DFT results

cubic F₃Sc (Pm3̄m, #221) | r²SCAN+D3 | modulus of elasticity in shear (isotropic) 44.1 GPa | isotropic Young's modulus 115 GPa | Poisson's ratio of a randomly oriented polycrystal 0.307 | elastic stiffness coefficient c11 262 GPa | elastic stiffness coefficient c12 18.6 GPa | elastic stiffness coefficient c13 18.6 GPa
monoclinic CsH₂O₄P (P2₁/m, #11) | BEEF-vdW | modulus of elasticity in shear (isotropic) 8.71 GPa | isotropic Young's modulus 22.8 GPa | Poisson's ratio of a randomly oriented polycrystal 0.308 | elastic stiffness coefficient c11 59.9 GPa | elastic stiffness coefficient c12 8.7 GPa | elastic stiffness coefficient c13 9.1 GPa